Computed values

Within RPBE ΔSCF on r2SCAN+rVV10 geometries, a C atom (in C8H20N2Si; bonded to 2 H, N and C; one of 4 alike) of reacted SiH2(NEt2)2 (split into C8H20N2Si (on Ru) and 2 × H (on Ru)) on clean Ru(0001) (at a coverage of 0.63/nm²) (remark: not checked against measurements; other products may be lower) is found to have a core-level C 1s binding-energy shift (relative to C bonded to 2 H, N and C in gaseous SiH2(NEt2)2, after adding the adsorbate-free surface's work function) of -1.01 eV.
A C atom (in C12H34N4Zr; bonded to 2 H, N and C; one of 4 alike) of reacted Zr(NEtMe)4 (turned into C12H34N4Zr (with H2 from the slab, on O)) on α-cristobalite SiO2(101) surface with 4.9 single silanol groups per nm² (at a coverage of 0.61/nm²) was studied in PBEsol ΔSCF on r2SCAN+rVV10 geometries (remark: not checked against measurements; other products may be lower), where its core-level C 1s binding-energy shift (relative to C bonded to 2 H, N and C in gaseous Zr(NEtMe)4) equals 0.95 eV.
Within PBEsol ΔSCF on HSE06 geometries, an added C atom (bonded to 4 Si at 1.80 to 1.93 Å; 5.9 Å into the 4H-SiC from the interface at the C face (000-1) of 4H-SiC) at interstitial C (charge -2; 5.9 Å into the 4H-SiC from the interface at the C face (000-1) of 4H-SiC) in a stack of SiO2 on 4H-SiC(0001) and (000-1) (remark: atoms' shifts narrowly missed their lab check; one small model of the interface; includes a wider rearrangement of the stack; atoms move off their sites) is found to have a C 1s XPS chemical shift from the mean binding energy in the defect-free 4H-SiC interior of -1.38 eV, an initial-state contribution to the C 1s core-level shift relative to the mean line position inside defect-free 4H-SiC of -1.32 eV and a final-state term of ΔBE(C 1s) vs. avg. BE inside defect-free 4H-SiC of -0.06 eV.
Within PBEsol ΔSCF on r2SCAN+rVV10 geometries, a C atom (in C9H21O6Ti; bonded to 3 H and C; one of 6 alike) of the adsorbed product of the step O-Ti(OiPr)3* + O3 → O-Ti(OiPr)2(OCMe2-OOOH)* (earlier: Ti(OiPr)4 binds at O-H and loses OiPr as iPrOH) on hydroxylated (001) face of anatase-phase TiO2 bearing 4.7 terminal OH groups per square nanometer (at a coverage of 0.78/nm²) (remark: not checked against measurements; the real surface's full reconstruction is left out; the product may have lower forms) is found to have a core-level C 1s binding-energy shift (relative to C bonded to 3 H and C in gaseous Ti(OiPr)4) of -0.28 eV.
Within RPBE ΔSCF on r2SCAN+rVV10 geometries, a C atom (in C5MoO5; bonded to O and Mo, and to 3 Mo of the surface) of reacted Mo(CO)6 (split into C5MoO5 (on Mo and O) and CO (on Mo)) on Mo(110), with half a layer of O in threefold hollows (2×1) (coverage 0.89 per nm²) (remark: not checked against measurements; other products may be lower) is found to have a C 1s core-level shift (work function of the adsorbate-free surface added) with respect to C bound to O and Mo in gaseous molybdenum hexacarbonyl of -3.40 eV.
C on Al's site next to a vacancy of O in α-Al2O3 in R-3c (charge +3, atom: C with 3 O at 1.29 to 1.30 Å, part of the defect) was studied in r2SCAN ΔSCF (remark: such values missed their lab check; less sure, as charge may have moved towards the hole), where its C 1s XPS chemical shift vs. C on the Al site (q = +1) equals 0.67 eV and its final-state component of the C 1s CLS (vs. C_Al with q = +1) equals 0.17 eV.
A C atom (bonded to 2 H and 2 C; one of 2 alike) of intact adsorbed trimethyl(pyrrolidino)silane on bare, unpassivated (100) TiN (at a coverage of 0.86/nm²) was studied in r2SCAN ΔSCF on r2SCAN+rVV10 geometries (remark: not checked against measurements; the hole is probably overscreened in this small cell), where its core-level C 1s binding-energy shift (relative to C bonded to 2 H and 2 C in gaseous SiMe3(NC4H8), after adding the adsorbate-free surface's work function) equals -1.14 eV and its final-state (screening) part of the C 1s shift (relative to C bonded to 2 H and 2 C in gaseous SiMe3(NC4H8), after adding the adsorbate-free surface's work function) equals -1.88 eV.
A C atom (in C10H24MoN3; bonded to 3 H and N; one of 2 alike) of the adsorbed product of the step O-H* + Mo(NtBu)2(NMe2)2 → O-Mo(NtBu)2(NMe2)* + HNMe2 on hydroxylated monoclinic HfO2(-111), with 2.3 terminal OH and 2.3 bridging OH per nm² (coverage 0.76 per nm²) was studied in r2SCAN ΔSCF on r2SCAN+rVV10 geometries (remark: not checked against measurements; the product may have lower forms), where its core-level C 1s binding-energy shift (relative to C bonded to 3 H and N in gaseous Mo(NtBu)2(NMe2)2) equals -0.77 eV, its initial-state part of the C 1s shift (relative to C bonded to 3 H and N in gaseous Mo(NtBu)2(NMe2)2) equals 0.36 eV and its final-state (screening) part of the C 1s shift (relative to C bonded to 3 H and N in gaseous Mo(NtBu)2(NMe2)2) equals -1.13 eV.
A C atom (bonded to 3 F and C) of intact adsorbed CF3COOH on Ir(111)-(2×2) with 0.25 ML of O in fcc sites (at a coverage of 0.98/nm²) was studied in r2SCAN ΔSCF on r2SCAN+rVV10 geometries (remark: not checked against measurements; at best metastable, as a reacted form is lower; a bond of the surface opens), where its C 1s core-level shift relative to C bonded to 3 F and one C in gas-phase CF3COOH after adding the work function of the adsorbate-free surface equals -2.36 eV, its initial-state contribution to the C 1s core-level shift relative to C bonded to 3 F and C in gas-phase CF3COOH (work function of the adsorbate-free surface added) equals -0.35 eV and its final-state contribution to the C 1s core-level shift relative to C bonded to 3 F and C in gas-phase CF3COOH after adding the work function of the adsorbate-free surface equals -2.01 eV.
A C atom (bonded to O and 2 C, and to Si of the surface) of intact adsorbed hexafluoroacetylacetone (enol) on Si(100)-p(2×2) (clean, buckled dimers) (at a coverage of 0.85/nm²) was studied in HSE06 ΔSCF on r2SCAN+rVV10 geometries (remark: not checked against measurements), where its C 1s binding energy shift relative to C bonded to O and 2 C in gas-phase Hhfac (heavy-atom neighbors at 1.31, 1.36 and 1.52 Å) equals -2.91 eV.
Within HSE06 ΔSCF on r2SCAN+rVV10 geometries, a C atom (in CH3Al; bonded to 3 H and Al) of the adsorbed product of the step O-H* + O-AlMe2* → (O)2AlMe* + CH4 (earlier: AlMe3 monomer binds at O-H and loses Me as CH4) on amorphous InGaZnO4 with 6.9 OH per nm² (coverage 0.86 per nm²) (remark: not checked against measurements; one small patch, and a learned potential made the glass; the surface is metastable, as it has a lower form; the product may have lower forms) is found to have a C 1s binding energy shift relative to C bonded to 3 H and Al in gas-phase trimethylaluminum of -1.56 eV.
Within r2SCAN ΔSCF on r2SCAN+rVV10 geometries, a C atom (in C2H6N; bonded to 3 H and N, and to Ru of the surface) of reacted Sn(NMe2)4 (split into C6H18N3Sn (on Al and Ru) and C2H6N (on Al and Ru)) on bare, unpassivated (110) RuAl (at a coverage of 1.00/nm²) (remark: not checked against measurements; other products may be lower) is found to have a vacuum-referenced C 1s binding-energy shift (using the adsorbate-free surface work function) relative to C bonded to 3 H and N in gaseous Sn(NMe2)4 of -0.91 eV, an initial-state contribution to the C 1s core-level shift relative to C bonded to 3 H and N in gas-phase Sn(NMe2)4, after adding the work function of the adsorbate-free surface of 1.79 eV and a final-state (screening) part of the C 1s shift (relative to C bonded to 3 H and N in gaseous Sn(NMe2)4, after adding the adsorbate-free surface's work function) of -2.70 eV.